Computed values

## bare NiAl(110), surface Al atom (bonded to 6 Ni and 3 Al, and to O of the adsorbate; 0.1 Å above the adsorbate-free surface's top heavy atom) beside reacted W(CO)6 (split into C5O5W (on Al and Ni) and CO (on Ni)), coverage 1.08 per nm²
RPBE ΔSCF on r2SCAN+rVV10 geometries results
remark: its lab check passed, but had no case like this; other products may be lower
Al 2p3/2 BE shift from the substrate signal: 0.48 eV

## gaseous Ta(OH)2⁻, triplet, anion of: dihydroxotantalum
PBE0-D3(BJ)//ωB97X-D3(BJ) results
remark: the singlet is spin-contaminated, so the true gap is probably about twice this
triplet-to-singlet electronic energy change: 0.29 eV

## the gas-phase reaction SnMe4 + NH3 → SnMe3(NH2) + CH4
PBE0-D3(BJ) results
transition-state imaginary wavenumber (magnitude): 1068 cm⁻¹
transition-state N-H bond length (bond being broken): 1.173 Å
transition-state Sn-C bond length (bond being broken): 2.701 Å
forming C-H bond length in the transition state: 1.571 Å
forming Sn-N bond length in the transition state: 2.209 Å

## periclase (magnesium oxide), native O interstitial, lowest-energy configuration for each charge state
HSE results
remark: not checked against measurements
relaxation volume for q = +1, EF at the VBM: 13.5 Å3
ΔV_rel (q = +1, EF = EC): 23.8 Å3

## a free-standing (001) film of 6 cation layers cut from polar orthorhombic (Pca21) ZrO2, polar axis c, at +3% biaxial strain, with 1 × (OH⁻ added on the positive face and H⁺ added on the negative face) per 28 Å² cell
PBEsol on r2SCAN+rVV10 geometries results
remark: not checked against measurements; sensitive to the arrangement of H
vacuum level of the positively polarized surface relative to the negatively polarized surface: 0.51 eV

## SiH4 adsorbed on amorphous SiO2 with 4.1 F per nm², coverage 0.69 per nm², intact
RPA@PBEsol//r2SCAN+rVV10 results
remark: not checked against measurements; one small patch, and a learned potential made the glass; the surface is metastable, as it has a lower form
adsorption energy E_ads (negative = exothermic): -0.18 eV

## hydrogenated amorphous silicon nitride (SiN:H) with 20% H (modelled as Si44N62H26), reaction Si-H + NH3 → Si-NH2 + H2 of one molecule with one Si-H bond, at one 1.48 Å bond picked as typical, with the attacked Si bonded to H at 1.48, N at 1.73, N at 1.74 and N at 1.81 Å, and the leaving H to 1 Si
rev-vdW-DF2 on r2SCAN+rVV10 geometries results
remark: the same calculation in r2SCAN+rVV10 missed its lab check on reaction energies; the glass is a bond-switching model; includes a lasting rearrangement of the glass
overall reaction energy from the separated molecule and glass to the reacted glass and gaseous by-product (negative if exothermic): -0.33 eV

## gaseous Y(NH2)2, name: diamidoyttrium
ωB97M-V//ωB97X-D3(BJ) results
Y 5s AO contribution to the excess-electron MO (optimized anion): 68 %
Y 4d AO contribution to the excess-electron MO (optimized anion): 9 %
share of the attached electron's orbital in the relaxed anion not accounted for by the isolated atoms' occupied shells: 19 %
RMS radius of the excess-electron orbital in the relaxed anion: 2.9 Å

## Al_i in amorphous Sc2O3, charge q = +1, EF − E_VBM = Eg/2, mean of the per-cell minimum-energy sites
DD-PBE0 on r2SCAN geometries results
remark: not checked against measurements; a learned potential made the glass; charge or spin leaves the guest in some cells; an electronic state is unsure; the glass settled further in some cells; this method may prefer other sites
solution energy relative to a free Al atom: -4.46 eV

## gaseous ScCl2(SMe)⁺, doublet, cation of: dichloro(methanethiolato)scandium
ωB97X-D3(BJ) results
net Hirshfeld charge on the Sc atom: 0.82 e
Hirshfeld charge per Cl atom: -0.13 e
Hirshfeld charge on the methanethiolato ligand: 0.45 e
spin population (Hirshfeld) of the scandium atom: 0.03
Hirshfeld spin population on each Cl atom: 0.01
Hirshfeld spin population on the methanethiolato ligand: 0.95

## reaction 3 Ir(acac)3(g) + 1/2 Si2Cl6(g) + 15 H2(g) → Ir3Si(s) + 9 CH3CHCH2(g) + 9 CH2CO(g) + 3 HCl(g) + 9 H2O(g), acac: acetylacetonate
RPBE//rev-vdW-DF2 results
remark: this method missed its lab check, putting depositions too far uphill
ΔEel for the reaction: 2.78 eV
ΔG_rxn (200 °C, each gas at 1 bar): -8.69 eV
ΔG_rxn (300 °C, each gas at 1 bar): -11.21 eV
ΔG_rxn (400 °C, each gas at 1 bar): -13.65 eV

## freestanding Hf0.5Zr0.5O2 membrane with (010) faces and 6 cation layers, derived from the monoclinic P21/c polymorph, Hf and Zr planes interleaved one by one, +1.5% applied biaxial strain, both faces bare
r2SCAN+rVV10 results
remark: not checked against measurements
interlayer spacing between cation layers 1 and 2 (numbered from the surface, averaged over both faces): 2.366 Å
interlayer spacing between cation layers 2 and 3 (numbered from the surface, averaged over both faces): 2.628 Å
interlayer spacing between cation layers 3 and 4 (numbered from the surface, averaged over both faces): 2.555 Å

## cobalt [P63/mmc], cleavage along a (0001) plane doped with Si at Co sites, Si coverage 4.78 atoms nm⁻² or 1 per 4 primitive 1×1 cells, no net cell charge, cleavage through a 1.98 Å interlayer gap
GGA-PBEsol results
remark: this method missed its lab check
segregation energy per Si atom from the bulk to the relaxed fracture surface (negative for an embrittler): -0.49 eV
relative change in relaxed cleavage energy compared with the pristine crystal: -7.5 %

## gas-phase dissociative ionization e⁻ + Ti(iPr)(OMe)3 → Ti(OMe)3⁺ + iPr + 2 e⁻
ωB97M-V//ωB97X-D3(BJ) results
remark: not checked against measurements
thermochemical threshold Eth(0 K): 8.78 eV

## α-alumina [R-3c], P substitutional on Al, q = -2, P relaxed off-site, no electron–phonon scattering, defect density 1e20 cm⁻³, isotropic average
HSE06 (partly with r2SCAN force constants) + T-matrix and Boltzmann transport results
remark: the same calculation in r2SCAN missed its lab check on dopants that give free carriers; the defect's scattering is probably a little low
phonon thermal conductivity degradation (T = 300 K): 33 %
1/κ_defective − 1/κ_pristine at 300 K: 13 m K/kW

## the gas-phase dissociative ionization e⁻ + GeMe3(StBu) → GeMe3⁺ + StBu + 2 e⁻
B2GP-PLYP-D3(BJ)//ωB97X-D3(BJ) results
remark: not checked against measurements
thermochemical threshold Eth(0 K): 9.67 eV

## stack of MoSe2, MoSe2 and WSe2 (bottom to top) in AbA BcB CaC stacking, atomic planes listed from the bottom, A/B/C for anions, layers strained to share one in-plane unit cell
rev-vdW-DF2 results
remark: not checked against measurements
lattice parameter: 3.296 Å
per-interface interlayer cohesive energy: 22.53 meV/Å²
electrostatic potential difference (vacuum above minus vacuum below): -67.8 mV
2D polarization Pz (+z upward, normal to the layers): -0.600 pC/m

## otherwise H-covered Si(110), reaction GeH4(g) → GeH3* + H* (dissociative adsorption; GeH3 goes to the Si atom and H to the Ge atom) at two bonded surface atoms (bare Si and bare Ge), 1.25 nm² cell
transition-state theory on HSE06-D3(BJ)//r2SCAN+rVV10 results
remark: r2SCAN+rVV10 missed its lab check on barriers; a lower path may exist; one fragment hasn't reached its own site
log10 r (r in s⁻¹ per free site), from the gas phase at 1 Torr and 400 °C: 2.1
log10 r (r in s⁻¹ per free site), from the gas phase at 1 Torr and 600 °C: 2.5
log10 r (r in s⁻¹ per free site), from the gas phase at 1 Torr and 800 °C: 2.7
log10 r (r in s⁻¹ per free site), from the gas phase at 1 Torr and 1000 °C: 2.9
base-10 logarithm of the rate constant (s⁻¹) at 400 °C, with the adsorbed state as the initial state: 8.4
base-10 logarithm of the rate constant (s⁻¹) at 600 °C, with the adsorbed state as the initial state: 9.3

## aq. reaction producing GeF3(OOH) + Ge(OH)4 from H2O2 + Ge(OH)3(OGeF3), non-ionized species at 1 mol·L⁻¹ in pure water, solvent not modeled explicitly
r2SCAN-D4/SMD//B3LYP-D4 results
remark: checked against only a few measurements
Gibbs free energy of reaction at 25 °C: 19.9 kJ mol⁻¹

## PH* → H* + P* on the Si-terminated PtSi(011) surface (b < a < c setting)
harmonic transition-state theory on optB88-vdW//rev-vdW-DF2 results
remark: the same calculation in rev-vdW-DF2 missed its lab check on barriers
log10(kf/s⁻¹) at 200 °C: 7.0
log10(kf/s⁻¹) at 300 °C: 8.0
log10(kf/s⁻¹) at 400 °C: 8.8
300 °C reverse rate constant per site at unit coverages, log10(k/s⁻¹): 6.1

## incoming H atom adsorbed on Rh(111) with 4.0 I per nm² already on the surface, A = 1.01 nm²
RPBE//rev-vdW-DF2 results
remark: the same calculation in rev-vdW-DF2 missed its lab check on clean surfaces
formation energy with H2(g) as the reference state: -0.22 eV
ΔΔE_ads vs. clean surface (positive = weaker binding): 0.15 eV

## gas-phase dissociation Ga(allyl)Me → Ga(allyl) + CH3
PBE0-D3(BJ)//ωB97X-D3(BJ) results
remark: not checked against measurements
dissociation energy at 0 K: 1.19 eV

## bixbyite indium oxide, Y substitutional on In, In site with C2 symmetry, neutral charge state, defect concentration 1 × 10²⁰ cm⁻³
HSE06 (partly with r2SCAN force constants) + T-matrix and Boltzmann transport results
remark: the same calculation in r2SCAN missed its lab check
LTC at 300 K with a 20 nm boundary MFP: 3.77 W/(m K)
LTC at 300 K with a 100 nm boundary MFP: 6.21 W/(m K)
LTC at 300 K with a 1000 nm boundary MFP: 10.2 W/(m K)

## amorphous Si3N4 with 4.3 NH2 and 4.3 NH per nm², reaction N-H* + HfCl4 → N-HfCl3* + HCl at a full inhibitor layer of trichloro(propyl)silane (bound by Si(nPr)Cl3 + H* → SiC3H7Cl2* + HCl; 2.6 per nm²), less one molecule per cell,, 1.16 nm² cell
optB88-vdW//r2SCAN+rVV10 results
remark: not checked against measurements; its edge-sharing tetrahedra may be unusually reactive; one patch of a glass that a learned potential made; the slab has a lower form
E(separated products) − E(separated reactants): 0.79 eV